At the r2SCAN+rVV10//rev-vdW-DF2 level, atomic iodine adsorbed on Si-terminated Mo5Si3(110) (remark: the same calculation in rev-vdW-DF2 missed its lab check on binding energies) shows an adsorption Gibbs free energy ΔG_ads(T, p) at T = 200 °C and p = 10 Pa, harmonic approximation of -2.14 eV, an adsorption Gibbs free energy ΔG_ads(T, p) at T = 300 °C and p = 10 Pa, harmonic approximation of -1.93 eV and an adsorption Gibbs free energy ΔG_ads(T, p) at T = 400 °C and p = 10 Pa, harmonic approximation of -1.72 eV.
According to rev-vdW-DF2, the Ti(CH3CH(CH3)O)4 adsorbate on Si/Ti-terminated Ti5Si3(0001) (remark: this method missed its lab check on binding energies) has an adsorption Gibbs free energy ΔG_ads(T, p) at T = 200 °C and p = 10 Pa, harmonic approximation of -1.88 eV, an adsorption Gibbs free energy ΔG_ads(T, p) at T = 300 °C and p = 10 Pa, harmonic approximation of -1.50 eV and an adsorption Gibbs free energy ΔG_ads(T, p) at T = 400 °C and p = 10 Pa, harmonic approximation of -1.13 eV.
According to r2SCAN+rVV10//rev-vdW-DF2, CH2CHCCH adsorbed on the Al-terminated Ni2Al3(10-11) surface (remark: the same calculation in rev-vdW-DF2 missed its lab check on binding energies) has an adsorption Gibbs free energy ΔG_ads(T, p) at T = 200 °C and p = 10 Pa, harmonic approximation of -2.47 eV, an adsorption Gibbs free energy ΔG_ads(T, p) at T = 300 °C and p = 10 Pa, harmonic approximation of -2.17 eV and an adsorption Gibbs free energy ΔG_ads(T, p) at T = 400 °C and p = 10 Pa, harmonic approximation of -1.86 eV.
At the rev-vdW-DF2 level, adsorbed CHCNH2 on the Al/Cu-terminated (001) facet of the η2 phase of CuAl (lattice parameters a > c > b) (remark: this method missed its lab check on binding energies) shows an adsorption Gibbs free energy ΔG_ads(T, p) at T = 200 °C and p = 10 Pa, harmonic approximation of -1.23 eV, an adsorption Gibbs free energy ΔG_ads(T, p) at T = 300 °C and p = 10 Pa, harmonic approximation of -0.95 eV and an adsorption Gibbs free energy ΔG_ads(T, p) at T = 400 °C and p = 10 Pa, harmonic approximation of -0.67 eV.
At the RPBE//rev-vdW-DF2 level, AlH2(CH3O) adsorbed on Al-terminated D023-ZrAl3(110) (remark: the same calculation in rev-vdW-DF2 missed its lab check on binding energies) shows an adsorption Gibbs free energy ΔG_ads(T, p) at T = 200 °C and p = 10 Pa, harmonic approximation of -0.52 eV, an adsorption Gibbs free energy ΔG_ads(T, p) at T = 300 °C and p = 10 Pa, harmonic approximation of -0.25 eV and an adsorption Gibbs free energy ΔG_ads(T, p) at T = 400 °C and p = 10 Pa, harmonic approximation of 0.02 eV.
According to rev-vdW-DF2, CH3N(CH3)CH2CH2NCH2 adsorbed on the Co/Si termination of CoSi2(110) (remark: this method missed its lab check on binding energies) has an adsorption Gibbs free energy ΔG_ads(T, p) at T = 200 °C and p = 10 Pa, harmonic approximation of -0.97 eV, an adsorption Gibbs free energy ΔG_ads(T, p) at T = 300 °C and p = 10 Pa, harmonic approximation of -0.64 eV and an adsorption Gibbs free energy ΔG_ads(T, p) at T = 400 °C and p = 10 Pa, harmonic approximation of -0.31 eV.
At the r2SCAN+rVV10//rev-vdW-DF2 level, Ru(C6H6)(chd) adsorbed on Al/Ru-terminated RuAl(110) (chd: 1,3-cyclohexadiene) (remark: the same calculation in rev-vdW-DF2 missed its lab check on binding energies; the slab's lower magnetic state isn't used) shows an adsorption Gibbs free energy ΔG_ads(T, p) at T = 200 °C and p = 10 Pa, harmonic approximation of 0.05 eV, an adsorption Gibbs free energy ΔG_ads(T, p) at T = 300 °C and p = 10 Pa, harmonic approximation of 0.32 eV and an adsorption Gibbs free energy ΔG_ads(T, p) at T = 400 °C and p = 10 Pa, harmonic approximation of 0.59 eV.
At the rev-vdW-DF2 level, (CH3)3CNH2 adsorbed on the Hf/N termination of HfN(100) (remark: this method missed its lab check on binding energies) shows an adsorption Gibbs free energy ΔG_ads(T, p) at T = 200 °C and p = 10 Pa, harmonic approximation of 0.02 eV, an adsorption Gibbs free energy ΔG_ads(T, p) at T = 300 °C and p = 10 Pa, harmonic approximation of 0.28 eV and an adsorption Gibbs free energy ΔG_ads(T, p) at T = 400 °C and p = 10 Pa, harmonic approximation of 0.53 eV.
At the rev-vdW-DF2 level, Al(CH3)Cl2 adsorbed on the Co(0001) surface (remark: this method missed its lab check on binding energies; a bond is so stretched that an adsorbate may be little more than its pieces; some starts fell apart, so it may be short-lived) shows an adsorption Gibbs free energy ΔG_ads(T, p) at T = 200 °C and p = 10 Pa, harmonic approximation of -0.58 eV, an adsorption Gibbs free energy ΔG_ads(T, p) at T = 300 °C and p = 10 Pa, harmonic approximation of -0.33 eV and an adsorption Gibbs free energy ΔG_ads(T, p) at T = 400 °C and p = 10 Pa, harmonic approximation of -0.08 eV.